{"formula": "CaMn2Si2", "sg": "I4/mmm", "xc": "phonons alone in PBEsol, with the spins held in order, at 300 K", "remark": "relaxed again to a volume 10% smaller than its try's", "resistivity due to electron-phonon scattering at room temperature [μΩ·cm]": 178.38, "mean free path of conduction electrons at room temperature limited by lattice vibrations alone [nm]": 1.6}
{"formula": "Cu2CaSi2", "sg": "I4/mmm", "case": "spin-orbit: if heavy", "xc": "phonons alone in r2SCAN, at 300 K", "resistivity due to electron-phonon scattering at room temperature [μΩ·cm]": 8.52, "electronic mean free path ℓ at room temperature from r²SCAN, with any spin–orbit coupling correction included [nm]": 14.9}
{"formula": "WTiSi4", "sg": "F222", "case": "spin-orbit: if heavy", "xc": "the Boltzmann equation for a metal (on r2SCAN's electron-phonon coupling, with PBEsol's spin-orbit correction)", "resistivity due to electron-phonon scattering at room temperature [μΩ·cm]": 26.83, "r2SCAN electron-phonon resistivity at room temperature in the lowest-resistivity direction, including any SOC correction [μΩ·cm]": 22.91, "resistivity anisotropy ρ_max/ρ_min (r2SCAN, with any spin-orbit correction)": 1.38, "electronic mean free path ℓ at room temperature from r²SCAN, with any spin–orbit coupling correction included [nm]": 9.9, "Drude momentum relaxation time of electrons at room temperature in r2SCAN, with any spin-orbit coupling correction included [fs]": 16.8, "r2SCAN square-wire resistivity ρ (w = 8 nm, T = 300 K, any SOC correction included) [μΩ·cm]": 41.7}
{"formula": "Fe5Co3", "sg": "Im-3m", "xc": "phonons alone in PBEsol, with the spins held in order, at 300 K", "resistivity due to electron-phonon scattering at room temperature [μΩ·cm]": 2.77, "mean free path of conduction electrons at room temperature limited by lattice vibrations alone [nm]": 54.2}
{"formula": "TiMgB4", "sg": "P6/mmm", "case": "spin-orbit: if heavy", "xc": "phonons alone in r2SCAN, at 300 K", "resistivity due to electron-phonon scattering at room temperature [μΩ·cm]": 8.21, "electronic mean free path ℓ at room temperature from r²SCAN, with any spin–orbit coupling correction included [nm]": 30.2}
{"formula": "Co2Mg", "sg": "Fd-3m", "xc": "phonons alone in PBEsol, with the spins held in order, at 300 K", "resistivity due to electron-phonon scattering at room temperature [μΩ·cm]": 8.16, "mean free path of conduction electrons at room temperature limited by lattice vibrations alone [nm]": 19.2}
{"formula": "Ti3ZrC4", "sg": "R-3m", "case": "spin-orbit: if heavy", "xc": "phonons alone in r2SCAN, at 300 K", "resistivity due to electron-phonon scattering at room temperature [μΩ·cm]": 14.34, "electronic mean free path ℓ at room temperature from r²SCAN, with any spin–orbit coupling correction included [nm]": 19.7}
{"formula": "AuMn", "sg": "P4/mmm", "xc": "phonons alone in PBEsol, with the spins held in order, at 300 K", "resistivity due to electron-phonon scattering at room temperature [μΩ·cm]": 20.78, "mean free path of conduction electrons at room temperature limited by lattice vibrations alone [nm]": 6.4}
{"formula": "Mn2NaGe2", "sg": "I4/mmm", "xc": "phonons alone in PBEsol, with the spins held in order, at 300 K", "resistivity due to electron-phonon scattering at room temperature [μΩ·cm]": 47.11, "mean free path of conduction electrons at room temperature limited by lattice vibrations alone [nm]": 5.6}
{"formula": "BiTh2Te", "sg": "P4/mmm", "case": "spin-orbit: if heavy", "xc": "the Boltzmann equation for a metal (on r2SCAN's electron-phonon coupling, with PBEsol's spin-orbit correction)", "resistivity due to electron-phonon scattering at room temperature [μΩ·cm]": 45.36, "r2SCAN electron-phonon resistivity at room temperature in the lowest-resistivity direction, including any SOC correction [μΩ·cm]": 44.60, "resistivity anisotropy ρ_max/ρ_min (r2SCAN, with any spin-orbit correction)": 1.05, "electronic mean free path ℓ at room temperature from r²SCAN, with any spin–orbit coupling correction included [nm]": 4.8, "Drude momentum relaxation time of electrons at room temperature in r2SCAN, with any spin-orbit coupling correction included [fs]": 8.1, "r2SCAN square-wire resistivity ρ (w = 8 nm, T = 300 K, any SOC correction included) [μΩ·cm]": 58.9}
{"formula": "RhRuZrY4N", "sg": "C2", "case": "spin-orbit: if heavy", "xc": "phonons alone in r2SCAN, at 300 K", "resistivity due to electron-phonon scattering at room temperature [μΩ·cm]": 179.49, "300 K mean free path of conduction electrons [nm]": 1.9}
{"formula": "Ni2Fe", "sg": "Pnma", "xc": "phonons alone in PBEsol, with the spins held in order, at 300 K", "resistivity due to electron-phonon scattering at room temperature [μΩ·cm]": 2.35, "mean free path of conduction electrons at room temperature limited by lattice vibrations alone [nm]": 65.2}
{"formula": "Y4SiS3", "sg": "I4/mmm", "case": "spin-orbit: if heavy", "xc": "phonons alone in r2SCAN, at 300 K", "resistivity due to electron-phonon scattering at room temperature [μΩ·cm]": 19.86, "electronic mean free path ℓ at room temperature from r²SCAN, with any spin–orbit coupling correction included [nm]": 9.3}
{"formula": "Al2SbTe", "sg": "P4/mmm", "case": "spin-orbit: if heavy", "xc": "the Boltzmann equation for a metal (on r2SCAN's electron-phonon coupling, with PBEsol's spin-orbit correction)", "resistivity due to electron-phonon scattering at room temperature [μΩ·cm]": 12.03, "r2SCAN electron-phonon resistivity at room temperature in the lowest-resistivity direction, including any SOC correction [μΩ·cm]": 11.44, "resistivity anisotropy ρ_max/ρ_min (r2SCAN, with any spin-orbit correction)": 1.08, "electronic mean free path ℓ at room temperature from r²SCAN, with any spin–orbit coupling correction included [nm]": 14.4, "Drude momentum relaxation time of electrons at room temperature in r2SCAN, with any spin-orbit coupling correction included [fs]": 11.1, "r2SCAN square-wire resistivity ρ (w = 8 nm, T = 300 K, any SOC correction included) [μΩ·cm]": 19.6}
{"formula": "GaMnFe2", "sg": "P4/mmm", "xc": "phonons alone in PBEsol, with the spins held in order, at 300 K", "remark": "relaxed again to a c axis 6% shorter than its try's", "resistivity due to electron-phonon scattering at room temperature [μΩ·cm]": 20.94, "mean free path of conduction electrons at room temperature limited by lattice vibrations alone [nm]": 6.1}
{"formula": "AlBe15C8", "sg": "F-43m", "case": "spin-orbit: if heavy", "xc": "phonons alone in r2SCAN, at 300 K", "resistivity due to electron-phonon scattering at room temperature [μΩ·cm]": 5.65, "electronic mean free path ℓ at room temperature from r²SCAN, with any spin–orbit coupling correction included [nm]": 51.5}
{"formula": "YLiB4", "sg": "Cmmm", "case": "spin-orbit: if heavy", "xc": "phonons alone in r2SCAN, at 300 K", "resistivity due to electron-phonon scattering at room temperature [μΩ·cm]": 32.24, "electronic mean free path ℓ at room temperature from r²SCAN, with any spin–orbit coupling correction included [nm]": 5.9}
{"formula": "Co3Mn", "sg": "Fm-3m", "xc": "phonons alone in PBEsol, with the spins held in order, at 300 K", "resistivity due to electron-phonon scattering at room temperature [μΩ·cm]": 10.37, "mean free path of conduction electrons at room temperature limited by lattice vibrations alone [nm]": 19.5}
{"formula": "GaNi8Co7", "sg": "I4/mmm", "xc": "phonons alone in PBEsol, with the spins held in order, at 300 K", "resistivity due to electron-phonon scattering at room temperature [μΩ·cm]": 3.53, "mean free path of conduction electrons at room temperature limited by lattice vibrations alone [nm]": 42.5}
{"formula": "Re2B", "sg": "P6_3/mmc", "case": "spin-orbit: if heavy", "xc": "the Boltzmann equation for a metal (on r2SCAN's electron-phonon coupling, with PBEsol's spin-orbit correction)", "resistivity due to electron-phonon scattering at room temperature [μΩ·cm]": 19.50, "r2SCAN electron-phonon resistivity at room temperature in the lowest-resistivity direction, including any SOC correction [μΩ·cm]": 15.40, "resistivity anisotropy ρ_max/ρ_min (r2SCAN, with any spin-orbit correction)": 1.46, "electronic mean free path ℓ at room temperature from r²SCAN, with any spin–orbit coupling correction included [nm]": 4.7, "Drude momentum relaxation time of electrons at room temperature in r2SCAN, with any spin-orbit coupling correction included [fs]": 7.4, "r2SCAN square-wire resistivity ρ (w = 8 nm, T = 300 K, any SOC correction included) [μΩ·cm]": 20.7}
{"formula": "AlLa3O", "sg": "Pm-3m", "case": "spin-orbit: if heavy", "xc": "phonons alone in r2SCAN, at 300 K", "resistivity due to electron-phonon scattering at room temperature [μΩ·cm]": 23.59, "300 K mean free path of conduction electrons [nm]": 8.2}
{"formula": "Ag3Mn", "sg": "Imma", "xc": "phonons alone in PBEsol, with the spins held in order, at 300 K", "resistivity due to electron-phonon scattering at room temperature [μΩ·cm]": 12.95, "mean free path of conduction electrons at room temperature limited by lattice vibrations alone [nm]": 14.8}
{"formula": "MgRhTe", "sg": "F-43m", "case": "spin-orbit: if heavy", "xc": "the Boltzmann equation for a metal (on r2SCAN's electron-phonon coupling, with PBEsol's spin-orbit correction)", "resistivity due to electron-phonon scattering at room temperature [μΩ·cm]": 22.69, "r2SCAN electron-phonon resistivity at room temperature in the lowest-resistivity direction, including any SOC correction [μΩ·cm]": 22.69, "resistivity anisotropy ρ_max/ρ_min (r2SCAN, with any spin-orbit correction)": 1.00, "electronic mean free path ℓ at room temperature from r²SCAN, with any spin–orbit coupling correction included [nm]": 5.8, "Drude momentum relaxation time of electrons at room temperature in r2SCAN, with any spin-orbit coupling correction included [fs]": 8.6, "r2SCAN square-wire resistivity ρ (w = 8 nm, T = 300 K, any SOC correction included) [μΩ·cm]": 36.8}
{"formula": "Co7Fe5Si4", "sg": "P-43m", "xc": "phonons alone in PBEsol, with the spins held in order, at 300 K", "resistivity due to electron-phonon scattering at room temperature [μΩ·cm]": 8.64, "mean free path of conduction electrons at room temperature limited by lattice vibrations alone [nm]": 14.8}
{"formula": "Ni3ZnAl2", "sg": "P4/mmm", "case": "spin-orbit: if heavy", "xc": "phonons alone in r2SCAN, at 300 K", "resistivity due to electron-phonon scattering at room temperature [μΩ·cm]": 7.11, "electronic mean free path ℓ at room temperature from r²SCAN, with any spin–orbit coupling correction included [nm]": 14.3}
{"formula": "RhNiY2", "sg": "Fm-3m", "case": "spin-orbit: if heavy", "xc": "phonons alone in r2SCAN, at 300 K", "resistivity due to electron-phonon scattering at room temperature [μΩ·cm]": 7.84, "electronic mean free path ℓ at room temperature from r²SCAN, with any spin–orbit coupling correction included [nm]": 14.0}
{"formula": "YB2C2", "sg": "P4/mbm", "case": "spin-orbit: if heavy", "xc": "phonons alone in r2SCAN, at 300 K", "resistivity due to electron-phonon scattering at room temperature [μΩ·cm]": 16.88, "electronic mean free path ℓ at room temperature from r²SCAN, with any spin–orbit coupling correction included [nm]": 9.9}
{"formula": "GaMg2Li", "sg": "Fm-3m", "case": "spin-orbit: if heavy", "xc": "phonons alone in r2SCAN, at 300 K", "resistivity due to electron-phonon scattering at room temperature [μΩ·cm]": 26.31, "electronic mean free path ℓ at room temperature from r²SCAN, with any spin–orbit coupling correction included [nm]": 10.7}
{"formula": "MnCoNi6", "sg": "Fm-3m", "xc": "phonons alone in PBEsol, with the spins held in order, at 300 K", "resistivity due to electron-phonon scattering at room temperature [μΩ·cm]": 3.43, "mean free path of conduction electrons at room temperature limited by lattice vibrations alone [nm]": 45.5}
{"formula": "Al2NiY", "sg": "Cmcm", "case": "spin-orbit: if heavy", "xc": "phonons alone in r2SCAN, at 300 K", "resistivity due to electron-phonon scattering at room temperature [μΩ·cm]": 19.35, "electronic mean free path ℓ at room temperature from r²SCAN, with any spin–orbit coupling correction included [nm]": 9.7}
{"formula": "AlZn2Cu7", "sg": "Cmmm", "case": "spin-orbit: if heavy", "xc": "phonons alone in r2SCAN, at 300 K", "resistivity due to electron-phonon scattering at room temperature [μΩ·cm]": 4.05, "electronic mean free path ℓ at room temperature from r²SCAN, with any spin–orbit coupling correction included [nm]": 19.6}
{"formula": "ZrHf3C4", "sg": "Pm-3m", "case": "spin-orbit: if heavy", "xc": "the Boltzmann equation for a metal (on r2SCAN's electron-phonon coupling, with PBEsol's spin-orbit correction)", "resistivity due to electron-phonon scattering at room temperature [μΩ·cm]": 16.91, "r2SCAN electron-phonon resistivity at room temperature in the lowest-resistivity direction, including any SOC correction [μΩ·cm]": 16.91, "resistivity anisotropy ρ_max/ρ_min (r2SCAN, with any spin-orbit correction)": 1.00, "electronic mean free path ℓ at room temperature from r²SCAN, with any spin–orbit coupling correction included [nm]": 23.5, "Drude momentum relaxation time of electrons at room temperature in r2SCAN, with any spin-orbit coupling correction included [fs]": 28.7, "r2SCAN square-wire resistivity ρ (w = 8 nm, T = 300 K, any SOC correction included) [μΩ·cm]": 47.0}